First-principles data

monoclinic AgZnGaTe3 (space group Cm)
functional: GW (G₀W₀@r²SCAN)
computed least direct gap: 1.11 eV
quasiparticle weight at valence top: 0.75
quasiparticle weight at conduction bottom: 0.77
computed band gap with spin-orbit coupling: 1.00 eV
computed least direct gap with spin-orbit coupling: 1.00 eV

SrCaCdBr6 (space group P-31c)
functional: HSE06
computed least direct gap: 4.69 eV
computed band gap with spin-orbit coupling: 4.59 eV

SnCN2 (space group P63/mmc)
functional: HSE06
computed least direct gap: 2.20 eV
computed band gap with spin-orbit coupling: 0.39 eV
computed least direct gap with spin-orbit coupling: 2.06 eV

tetragonal BeCdSn2P4 (space group I-4)
functional: HSE06
computed least direct gap: 1.59 eV
computed band gap with spin-orbit coupling: 1.55 eV
computed least direct gap with spin-orbit coupling: 1.55 eV

rhombohedral NaPbSI (space group R3m)
functional: HSE06
computed least direct gap: 3.06 eV
computed band gap with spin-orbit coupling: 2.37 eV
computed least direct gap with spin-orbit coupling: 2.41 eV

Ni2FeSbO6 (space group R3)
functional: r²SCAN+U
computed least direct gap: 2.38 eV
computed band gap with spin-orbit coupling: 2.34 eV

Ba2VSe4 (space group P21/m)
functional: r²SCAN+rVV10
computed least direct gap: 0.12 eV

trigonal LaCoSeO6 (space group P312)
functional: HSE06
computed least direct gap: 4.31 eV
computed band gap with spin-orbit coupling: 4.28 eV

Mn(HSO4)2 (space group P21/c)
functional: HSE06
computed least direct gap: 6.51 eV

trigonal AgCuGeF6 (space group P-31c)
functional: HSE06
computed least direct gap: 1.90 eV
computed band gap with spin-orbit coupling: 1.84 eV
computed least direct gap with spin-orbit coupling: 1.84 eV

cubic KHg2UCl6 (space group Fm-3m)
functional: HSE06
computed least direct gap: 1.88 eV

trigonal RbSrCrCl6 (space group P-31c)
functional: HSE06
computed least direct gap: 4.38 eV